Computed values

Calculations on Hf2NbGe in P4/mmm with rSCAN yield an energy of formation of -0.37 eV per atom.
With DFT (PBEsol), we obtain for Ta2TiVN4 in P4mm an energy of formation of -1.30 eV per atom.
Calculations on Nb5Ge in Cmmm with OFR2 (remark: doubtful: it includes the strain energy of another functional's geometry) yield an energy of formation of -0.17 eV per atom.
Calculations on Ca2IrCuN2 in Pmmm with DFT (LDA) (remark: doubtful: it includes the strain energy of another functional's geometry) yield an energy of formation of -0.79 eV per atom.
Calculations on CsBeBr3 in Cmc2_1 with hybrid DFT (HSE06) yield an energy of formation of -1.56 eV per atom.
With DFT (r2SCAN), we obtain for Bi2SiO5 in Cmc21 an energy of formation of -1.98 eV per atom.
With PBEsol+D3, we obtain for Ga2SnTe in I-42d an energy of formation of -0.13 eV per atom.
Calculations on Ga2Al2As3Sb in C2 with rev-vdW-DF2 yield an energy of formation of -0.34 eV per atom.
Calculations on LaPd2Au in P4/mmm with hybrid DFT (HSE06) yield an energy of formation of -0.85 eV per atom.
With MACE-MPA-0 (machine-learned potential), we obtain for Cs3RbTlBr5 in P1 an energy of formation of -1.73 eV per atom.
With DFT (PBEsol), we obtain for Ir6Zn3ZrAl2 in Immm an energy of formation of -0.60 eV per atom.
With DFT (PBEsol), we obtain for SrZn2AlSi in I4mm an energy of formation of -0.31 eV per atom.
Calculations on Mg2NiN2 in C2/m with DFT (PBEsol) yield an energy of formation of -0.45 eV per atom.
With MACE-MPA-0 (machine-learned potential), we obtain for FeCo2In4 in I4/mmm an energy of formation of 0.15 eV per atom.
Calculations on Au2ZnSb in R3m with MACE-MPA-0 (machine-learned potential) yield an energy of formation of -0.08 eV per atom.
With rSCAN, we obtain for HfScZn2 in Fm-3m an energy of formation of -0.29 eV per atom.